Crystal	Symmetry	Method	Mean density of states in a window of roughly ±0.2 eV centred on E_F [states/eV per atom]
HfNb₂Si₄Ti	R3m, rhombohedral	rSCAN	0.578